- reaction Mo((CH3)3CN)2(N(CH3)2)2* → Mo((CH3)3CN)2(N(CH3)2)* + N(CH3)2* on Mo(321): r²SCAN+rVV10//rev-vdW-DF2 (remark: this method puts whole depositions too far uphill) reaction energy at infinite separation of the adsorbed species -2.66 eV
- dissociation of adsorbed Ru(acac)3 into adsorbed Ru(CH3C(O)CHC(CH2)O)(acac)2 and adsorbed H on Ru(10-11), acac: acetylacetonate: rev-vdW-DF2 (remark: this method puts whole depositions too far uphill; close to its periodic image, so may depend on the cell's size) reaction energy at infinite separation of the adsorbed species -0.68 eV